DFT results

We ran DFT (LDA) on CdGaAsS (R3m) and found that its computed smallest valence-to-conduction band gap at the same k-point is 0.313 eV. When a neutral Pd monovacancy (V(Pd)) (10-fold site) in MnPd5Bi (P4/mmm) (calculated in a cell of 28 atoms) is calculated with DFT-PBEsol, the average outward breathing displacement of the defect's nearest neighbours is -0.038 Å and the maximum host-atom displacement is 0.075 Å. We ran DFT-HSE06 on a slab cut parallel to the (010) plane of ScZrZn3 (about 13 Å thick, orientation given in the ordered crystal's axes, with magnesium in place of the outermost scandium) and found that its computed bandgap energy is 0.0 eV. When IrPt2Al4 (C2/m) is calculated with optB88-vdW, the electronic density of states near the Fermi level (within about 0.4 eV) is 0.144 states/eV per atom. When ordered Cs0.5Rb0.5HCl2 (I422) is calculated with DFT-PBEsol, the CBM effective mass is 0.42 m_e. We ran RS-DDH on Ga substituting for W in Ba3W2O9 (R-3c) (1 in 4) and found that its computed gap between the highest occupied and lowest unoccupied levels is 3.235 eV, its cell spin magnetic moment is 3 Bohr magnetons and its maximum atom-resolved spin moment is 0.671 Bohr magnetons. We ran vdW-DF on CrIr (P4/mmm) and found that its electronic density of states near the Fermi level (within about 0.2 eV) is 0.915 states/eV per atom and its ⟨vF⟩ is 4.360 10⁵ m/s. We ran DFT (LDA) on a neutral In-on-P antisite defect (In(P)) (next to 2 Al and 2 In) in In2Al2N3P (Pm) (supercell size: 32 atoms, reference: pure elements) (remark: doubtful: it includes the strain energy of another functional's geometry) and found that its energy of formation is 2.1 eV. When Hf substituting for Mo (Hf(Mo)) in TiTaMoRu (F-43m) (1/8 substitution) is calculated with DFT-r2SCAN, the substitution energy E_sub is 0.9 eV. We ran SevenNet-0 (machine-learned potential) on Sn5Si4Ge (Cm) and found that its volume is 28 Å^3/atom. When a neutral Ag interstitial in Ag7Al (P-1) (24-atom cell, Ag-rich) is calculated with DFT-HSE06 (remark: doubtful: it includes the strain energy of another functional's geometry), the energy of formation is 2.4 eV. We ran DFT-HSE06 on Pt substituting for Ag in SrAgCuSi2 (I-4m2) (1 in 5) and found that its substitution energy E_sub is -1.9 eV. We ran AM05 on a neutral Ag-on-Sb antisite defect (Ag(Sb)) in Au2AgInSb (P3m1) (supercell size: 30 atoms, reference: pure elements) (remark: doubtful: it includes the strain energy of another functional's geometry) and found that its energy of formation is 0.5 eV. We ran DFT-r2SCAN on the (100) surface of BaCoRhGe2 (I-4m2) (8.1 Å film) and found that its average distance from each atom to its closest neighbor is 2.522 Å, its slab thickness d between the centres of the outermost atoms is 6.309 Å and its shortest interatomic distance d_min is 2.225 Å. We ran DFT (LDA) on a (0001)-oriented α-hafnium surface (15.0-Å-thick slab) and found that its electronic density of states near the Fermi level (within about 0.2 eV) is 1.051 states/eV per atom. When YCoGa (P-62m) is calculated with BLYP, the electronic density of states near the Fermi level (within about 0.2 eV) is 0.851 states/eV per atom.